Computed values

formula & space group & system & functional & remark & result \\
\hline
NbCoGe & Pnma & (001) facet, 10.6 Å film & vdW-DF3-opt2 & - & density of states N(E) averaged over approximately E$_F$ ± 0.2 eV 0.960 states/eV per atom \\
Zr$_2$Ta$_2$WC$_5$ & C2/m & - & r²SCAN & - & density of states N(E) averaged over approximately E$_F$ ± 0.2 eV 0.321 states/eV per atom \\
ZrCu$_2$Ga & P6$_3$/mmc & (10$\bar{1}$0) facet, 7.2 Å film & r²SCAN & - & density of states N(E) averaged over approximately E$_F$ ± 0.2 eV 0.505 states/eV per atom \\
La$_3$Ru$_2$Cu$_4$ & C2/m & (110) facet, 7.8 Å film & HSE06 & - & density of states N(E) averaged over approximately E$_F$ ± 0.2 eV 0.333 states/eV per atom \\
CeRh$_2$Ge$_2$ & I4/mmm & (100) facet, 6.2 Å film & PBEsol & - & density of states N(E) averaged over approximately E$_F$ ± 0.2 eV 2.178 states/eV per atom; spin polarisation near the Fermi level 61.48 %; maximum atom-resolved spin moment 0.916 μ_B \\
IrCu & C2/m & (100) surface, 4.3 Å film & PBEsol & - & density of states N(E) averaged over approximately E$_F$ ± 0.2 eV 1.576 states/eV per atom \\
Ni$_2$Sn$_3$ & - & (0001) thin film, about 11 Å thick, with Au for the outermost Ni & SOGGA & - & density of states N(E) averaged over approximately E$_F$ ± 0.2 eV 0.598 states/eV per atom \\
Sc5PdGa4 & P4/mmm & (101) surface, 13.0 Å film & PBEsol & - & density of states N(E) averaged over approximately E$_F$ ± 0.2 eV 0.665 states/eV per atom \\
Mg6In2Ga & P-62m & - & HSE06 & - & density of states N(E) averaged over approximately E$_F$ ± 0.2 eV 0.290 states/eV per atom \\
Ta$_3$TiC$_2$Sn$_2$ & P3m1 & (11$\bar{2}$0) facet, 6.4 Å film & HSE06 & - & density of states N(E) averaged over approximately E$_F$ ± 0.2 eV 0.368 states/eV per atom \\
Co$_2$Ni & I4/mmm & (110) facet, 8.6 Å film & PBEsol & - & density of states N(E) averaged over approximately E$_F$ ± 0.2 eV 1.277 states/eV per atom; spin polarisation near the Fermi level -74.25 %; maximum atom-resolved spin moment 1.913 μ_B \\
Y$_3$AsS$_2$ & P$\bar{3}$m1 & (10$\bar{1}$0) facet, 3.4 Å film & SOGGA & doubtful & density of states N(E) averaged over approximately E$_F$ ± 0.2 eV 0.205 states/eV per atom \\